Calculated properties

GaGeS (R-3m) | r²SCAN+D4 | atomic volume: 22.2 Å³/atom